Computed values

At the r2SCAN on r2SCAN+rVV10 geometries level, a slab model of the monoclinic Hf0.5Zr0.5O2 (-111) surface (P21/c, free-standing, 2 cation layers) (Hf and Zr ordered on alternating planes, unpassivated) (remark: not checked against measurements) shows a surface energy per unit area (mean of both faces) of 1.17 J/m², an energy difference E − E_m (m: bulk monoclinic P21/c phase) of 799.8 meV per cation and a vacuum-level difference ΔE_vac between the two sides (absolute value) of 0.05 eV.
At the r2SCAN+rVV10 level, a freestanding (100)-oriented antipolar Pbca HfO2 thin film with a thickness of 6 cation layers (Miller indices based on a 10.0 × 5.2 × 5.0 Å unit cell, relaxed in-plane lattice constants, areas taken before relaxation, unpassivated) (remark: not checked against measurements) shows a surface energy per unit area (mean of both faces) of 2.36 J/m², an energy difference E − E_m (m: bulk monoclinic P21/c phase) of 668.5 meV per cation, a bulk energy of the parent phase with respect to monoclinic P21/c bulk of 24.0 meV per cation and a vacuum-level difference ΔE_vac between the two sides (absolute value) of 0.00 eV.
According to r2SCAN+rVV10, a slab model of the monoclinic ZrO2 (-111) surface (P21/c, free-standing, 2 cation layers) (after in-plane lattice relaxation, areas referred to the as-cut slab, bare surfaces) (remark: not checked against measurements) has a surface energy per unit area (mean of both faces) of 1.24 J/m², an energy difference E − E_m (m: bulk monoclinic P21/c phase) of 860.5 meV per cation and a vacuum-level difference ΔE_vac between the two sides (absolute value) of 0.00 eV.